Q: What does r²SCAN give for Cu3Sn [P63/mmc]?
A: The density of electronic states g(E) within roughly 0.4 eV on either side of the Fermi level is 0.253 states/eV per atom.

Task: estimate the PBEsol result for Sr₅Ge₂Sb [#69].
Answer: density of electronic states g(E) within roughly 0.4 eV on either side of the Fermi level 0.341 states/eV per atom

Q: What does HISS give for AlLa [#63]?
A: The density of electronic states g(E) within roughly 0.4 eV on either side of the Fermi level is 0.447 states/eV per atom.

Q: What does r²SCAN+D3(BJ) give for Zn₃Sr₃SiGe₂ [#155]?
A: The density of electronic states g(E) within roughly 0.4 eV on either side of the Fermi level is 0.302 states/eV per atom.

Q: What does OFR2 give for Cr₂WTa [#225]?
A: The density of electronic states g(E) within roughly 0.4 eV on either side of the Fermi level is 0.630 states/eV per atom.

Q: What does r²SCAN+SOC give for a neutral molybdenum monovacancy (VMo) (next to 8 W) in Mo₅W₂ [#139] (35-atom host supercell)?
A: The density of electronic states g(E) within roughly 0.4 eV on either side of the Fermi level is 0.549 states/eV per atom.

Task: estimate the r²SCAN+rVV10 result for AlNiPdHf [#187].
Answer: density of electronic states g(E) within roughly 0.4 eV on either side of the Fermi level 0.511 states/eV per atom

Task: estimate the TPSS result for AuCoIr₁₀ [#12].
Answer: density of electronic states g(E) within roughly 0.4 eV on either side of the Fermi level 1.218 states/eV per atom

Q: What does HSE06+D3(BJ) give for Cl substituting for Se (next to 2 Ta and 1 W) in TaWS3Se [P1] (1 in 4)?
A: The density of electronic states g(E) within roughly 0.4 eV on either side of the Fermi level is 0.259 states/eV per atom.

Q: What does r²SCAN+D3(BJ) give for a neutral C interstitial in Ti4GeC2P [P-6m2] (32-atom cell)?
A: The density of electronic states g(E) within roughly 0.4 eV on either side of the Fermi level is 0.340 states/eV per atom.

Task: estimate the r²SCAN result for a neutral interstitial nitrogen atom (Nᵢ) in InIr₂Ti [#123] (32-atom host supercell).
Answer: density of electronic states g(E) within roughly 0.4 eV on either side of the Fermi level 0.398 states/eV per atom

Task: estimate the PBEsol result for a beryllium dopant on a ruthenium site (BeRu) in CsCl-type RuTi (1-in-16 replacement).
Answer: density of electronic states g(E) within roughly 0.4 eV on either side of the Fermi level 0.338 states/eV per atom